| formula | symmetry | case | functional | result |
|---|---|---|---|---|
| In5P2As3 | Cm | Si substituting for P (site 2 of 2), 1 in 6 | DFT (PBEsol) | calculated highest occupied to lowest unoccupied eigenvalue gap 0.000 eV |
| indium gallium aluminum phosphide In$_{2}$Ga$_{2}$AlP$_{5}$ | Cm, monoclinic | neutral Li at an interstitial site, 30-atom cell, μ$_{i}$ = μ$_{i}$(pure element) | PET-OMat-S+D3(BJ) (machine-learned potential) | defect formation energy -0.54 eV |